Calculated properties

| Compound | Symmetry | Theory | Formation energy [eV per atom] |
|---|---|---|---|
| ScTa3N6 | Pmc21 | r2SCAN meta-GGA | -1.3 |